monoclinic hafnium dioxide [P2<sub>1</sub>/c], S<sub>O</sub>–Si<sub>Hf</sub> pair / PBE0 (remark: a level of S_O–Si_Hf may be missing) / E<sub>b</sub> (isolated defects minus complex) for S<sub>O</sub><sup>×</sup> + Si<sub>Hf</sub><sup>×</sup> ⇌ (S<sub>O</sub>-Si<sub>Hf</sub>)<sup>×</sup> 2.06 eV
alpha-quartz silicon(IV) oxide, Al<sub>Si</sub>–B<sub>Si</sub> pair / DFT-HSE06 (remark: the host may rearrange around Al_Si–B_Si(0)) / E<sub>b</sub> (isolated defects minus complex) for neutral defects 1.30 eV
MgO (magnesium monoxide), N<sub>O</sub>–N<sub>O</sub> pair / DFT-HSE06 / E<sub>b</sub> (isolated defects minus complex) for Fermi energy at mid-gap -0.36 eV / E<sub>b</sub> (isolated defects minus complex) for Fermi energy at the conduction band edge -0.52 eV / E<sub>b</sub> (isolated defects minus complex) for neutral defects 0.18 eV
GaAs (gallium monoarsenide), N<sub>As</sub>–O<sub>As</sub> pair / DFT-r2SCAN / E<sub>b</sub> (isolated defects minus complex) for N<sub>As</sub><sup>×</sup> + O<sub>As</sub><sup>•</sup> ⇌ (N<sub>As</sub>-O<sub>As</sub>)<sup>•</sup> 0.22 eV
GaN (gallium mononitride), Vac<sub>Ga</sub>–H<sub>i</sub> pair / DFT-r2SCAN / E<sub>b</sub> (isolated defects minus complex) for Vac<sub>Ga</sub><sup>×</sup> + H<sub>i</sub><sup>•</sup> ⇌ (Vac<sub>Ga</sub>-H<sub>i</sub>)<sup>•</sup> 2.45 eV / E<sub>b</sub> (isolated defects minus complex) for Vac<sub>Ga</sub>′ + H<sub>i</sub><sup>•</sup> ⇌ (Vac<sub>Ga</sub>-H<sub>i</sub>)<sup>×</sup> 3.35 eV / E<sub>b</sub> (isolated defects minus complex) for Vac<sub>Ga</sub>′′ + H<sub>i</sub><sup>•</sup> ⇌ (Vac<sub>Ga</sub>-H<sub>i</sub>)′ 3.87 eV / E<sub>b</sub> (isolated defects minus complex) for Vac<sub>Ga</sub>′′′ + H<sub>i</sub><sup>•</sup> ⇌ (Vac<sub>Ga</sub>-H<sub>i</sub>)′′ 4.34 eV
InGaZnO4 [P2/m], Li on Zn's site next to a vacancy of In, an ordered alloy / DFT-HSE06 (remark: the host may rearrange around Li_Zn–v_In(-1); Li_Zn–v_In can rearrange into a lower defect; the host may rearrange around v_In(0)) / E<sub>b</sub> (isolated defects minus complex) for Li<sub>Zn</sub>′ + Vac<sub>In</sub><sup>×</sup> ⇌ (Li<sub>Zn</sub>-Vac<sub>In</sub>)′ 0.52 eV
beta-Ga2O3 [C2/m], Cl on O's site next to Si on Ga's site / DFT-r2SCAN / E<sub>b</sub> (isolated defects minus complex) for Cl<sub>O</sub><sup>•</sup> + Si<sub>Ga</sub><sup>•</sup> ⇌ (Cl<sub>O</sub>-Si<sub>Ga</sub>)<sup>••</sup> -1.17 eV
bixbyite indium sesquioxide [Ia-3], Zn<sub>In</sub>–Vac<sub>In</sub> pair / DFT-r2SCAN (remark: the host may rearrange around Zn_In–v_In(+1); the host may rearrange around v_In(+1)) / E<sub>b</sub> (isolated defects minus complex) for Zn<sub>In</sub><sup>×</sup> + Vac<sub>In</sub><sup>•</sup> ⇌ (Zn<sub>In</sub>-Vac<sub>In</sub>)<sup>•</sup> 0.87 eV